the aqueous oxidation of the Si-Si bond of SiF-Si at a corner of a ten-atom cage cut from silicon and capped with H, as on a (111) face (a cluster model of silicon) by H2O2 with HF, 3 further explicit waters, etchant at 1 mol/L, its parts already together, multistep oxidation
functional: LC-ωPBE-D3(BJ)/SMD//B3LYP-D4
remark: this method missed its lab check; the change with temperature is unreliable
log₁₀(k_TST/s⁻¹) per bond (80 °C, [preassociated etchant] = 1 M): -3.8

hydrolytic cleavage of the silicon–germanium bond of the SiGe model compound SiH(GeH3)2-GeH3 facilitated by aqueous H3PO4, adduct-free direct pathway, 1 M etchant, 3 added explicit waters
functional: r2SCAN-D4/SMD//B3LYP-D4
remark: this method missed its lab check; the change with temperature is unreliable; ωB97M-V's barriers for Ge and SiGe are far above those from measured etch rates
per-bond log10 TST rate (rate in s⁻¹) for 1 M etchant at T = 80 °C: -8.1
per-bond log10 TST rate (rate in s⁻¹) for 1 M etchant at T = 160 °C: -6.0

aqueous cleavage of the Ge-Ge bond of GeH(GeH3)2-GeH3 (a cluster model of germanium) by F⁻ with NH4⁺, 3 more waters included explicitly, 1 mol dm⁻³ etchant with its components already associated, proceeds directly with no adduct
functional: r2SCAN-D4/SMD//B3LYP-D4
remark: this method missed its lab check; the change with temperature is unreliable; ωB97M-V's barriers for Ge and SiGe are far above those from measured etch rates
log₁₀(k_TST/s⁻¹) per bond (80 °C, [preassociated etchant] = 1 M): -10.8

aqueous oxidation of the Si-H bond of SiH2(CH3)-H (a cluster model of hydrogen-rich SiC or SiCO) by HO2⁻, explicit solvation by 3 extra waters, 1 molar etchant, oxidation in more than one elementary step
functional: r2SCAN-D4/SMD//B3LYP-D4
remark: this method missed its lab check; the change with temperature is unreliable
per-bond log10 TST rate (rate in s⁻¹) for 1 M etchant at T = 80 °C: 5.0

aqueous cleavage of the Si-O bond of Si-OH at a bridgehead of the cage Si(OSiH2O)3SiH (a cluster model of SiO2) by OH⁻, extra explicit waters: 3, etchant: 1 M, mechanism: associative
functional: PBE0-D3(BJ)/SMD//B3LYP-D4
remark: this method missed its lab check; the change with temperature is unreliable
per-bond log10 TST rate (rate in s⁻¹) for 1 M etchant at T = 80 °C: 2.1

aqueous cleavage of the Ti-N bond of Ti(OOH)(OH)2-NHTi(OH)3 (a cluster model of titanium nitride in peroxide) by F⁻, 1 M etchant, 3 more waters treated explicitly, bond from the metal to the incoming group forms first
functional: ωB97M-V/C-PCM//B3LYP-D4
remark: this method missed its lab check; the change with temperature is unreliable; the metal has fewer neighbors than in many solids, so may react far more easily than its film; the metal may hold too few waters; ωB97M-V's barriers on metals are below measured ones; forms with a further bridge, which can be much lower, were left out
per-bond log10 TST rate (rate in s⁻¹) for 1 M etchant at T = 80 °C: 9.6

SiH(CH3)2-OSiH3 (cluster model of a silylated oxide or low-k film) undergoing Si-O bond cleavage by HF in water, extra explicit waters: 3, etchant: 1 M, mechanism: associative
functional: ωB97M-V/C-PCM//B3LYP-D4
remark: this method missed its lab check; the change with temperature is unreliable
per-bond log10 TST rate (rate in s⁻¹) for 1 M etchant at T = 80 °C: -3.1

aqueous oxidation of the Si-H bond of Si-H on the dimer of a nine-atom cage cut from Si(100) and capped with H (a cluster model of silicon) by H2O2 with HCl, microsolvated by 3 additional waters, 1 M etchant with its components preassociated, oxidation in a single step
functional: ωB97M-V/C-PCM//B3LYP-D4
remark: this method missed its lab check; the change with temperature is unreliable; probably too high, as this functional overestimates saddles with a long O-O bond
log₁₀(k_TST/s⁻¹) per bond (80 °C, [preassociated etchant] = 1 M): -8.3

aqueous-phase Si–N bond breaking by H3PO4 in silicon nitride modeled by the Si(NH2)3-NH2 cluster, extra explicit waters: 6, etchant: 1 M, mechanism: associative
functional: ωB97M-V/C-PCM//B3LYP-D4
remark: this method missed its lab check; the change with temperature is unreliable; ωB97M-V's Si-N barriers are far below those from measured etch rates
per-bond log10 TST rate (rate in s⁻¹) for 1 M etchant at T = 80 °C: 7.7
per-bond log10 TST rate (rate in s⁻¹) for 1 M etchant at T = 160 °C: 7.1

the aqueous oxidation of the Si-H bond of Si-H on the dimer of a nine-atom cage cut from Si(100) and capped with H (a cluster model of silicon) by peracetic acid with HF, 3 further explicit waters, etchant at 1 mol/L, its parts already together, one-step oxidation
functional: PBE0-D3(BJ)/SMD//B3LYP-D4
remark: this method missed its lab check; the change with temperature is unreliable; another saddle is lower in this method
log₁₀(k_TST/s⁻¹) per bond (80 °C, [preassociated etchant] = 1 M): -5.3

wet-etch reaction in which aqueous HF2⁻ breaks the Ge-Ge bond of germanium modeled as a Ge(OH)2F-GeH3 cluster, extra explicit waters: 3, etchant: 1 M, mechanism: associative
functional: LC-ωPBE-D3(BJ)/SMD//B3LYP-D4
remark: this method missed its lab check; the change with temperature is unreliable; B3LYP-D4 and ωB97M-V disagree, so the saddle may be misplaced; ωB97M-V's barriers for Ge and SiGe are far above those from measured etch rates
per-bond log10 TST rate (rate in s⁻¹) for 1 M etchant at T = 80 °C: -11.7

aqueous cleavage of the Si-C bond of the corner unit SiH-CH2 of the Si4(CH2)6 cage, H-terminated at its other corners (cluster model of SiC), by HF2⁻, adduct-free direct pathway, 1 M etchant, 3 added explicit waters
functional: LC-ωPBE-D3(BJ)/SMD//B3LYP-D4
remark: this method missed its lab check; the change with temperature is unreliable
per-bond log10 TST rate (rate in s⁻¹) for 1 M etchant at T = 80 °C: -14.5

aqueous cleavage of the Si-O bond of Si(OH)3-OC2H5 (a cluster model of deposited SiO2) by water (helped by H3PO4), extra explicit waters: 3, etchant: 1 M, mechanism: associative
functional: ωB97M-V/C-PCM//B3LYP-D4
remark: this method missed its lab check; the change with temperature is unreliable
per-bond log10 TST rate (rate in s⁻¹) for 1 M etchant at T = 80 °C: 0.4
per-bond log10 TST rate (rate in s⁻¹) for 1 M etchant at T = 160 °C: 0.5

splitting of the Si–H bond of the silicon-mimicking cluster Si(SiH3)2(OH)-H by a water molecule with H3PO4 assisting in aqueous media, extra explicit waters: 3, etchant: 1 M, mechanism: associative
functional: r2SCAN-D4/SMD//B3LYP-D4
remark: this method missed its lab check; the change with temperature is unreliable
per-bond log10 TST rate (rate in s⁻¹) for 1 M etchant at T = 80 °C: -2.5
per-bond log10 TST rate (rate in s⁻¹) for 1 M etchant at T = 160 °C: -1.6

scission of the Si–Si bond in the Si native oxide model cluster SiH(OSiH3)(SiH3)-SiH3 by aqueous HF2⁻, extra explicit waters: 3, etchant: 1 M, mechanism: associative
functional: PBE0-D3(BJ)/SMD//B3LYP-D4
remark: this method missed its lab check; the change with temperature is unreliable
per-bond log10 TST rate (rate in s⁻¹) for 1 M etchant at T = 80 °C: -0.6

acidic Al–Sb hydrolysis (cluster: AlCl2(H2O)-SbH2, model for: AlSb, etchant: aq. H3O⁺), microsolvated by 3 additional H2O, c(etchant) = 1 mol/L, bond hydrolysis
functional: ωB97M-V/C-PCM//B3LYP-D4
remark: this method missed its lab check; the change with temperature is unreliable; the metal has fewer neighbors than in many solids, so may react far more easily than its film; the metal may hold too few waters; ωB97M-V's barriers on metals are below measured ones
per-bond log10 TST rate (rate in s⁻¹) for 1 M etchant at T = 80 °C: 6.5
per-bond log10 TST rate (rate in s⁻¹) for 1 M etchant at T = 160 °C: 5.8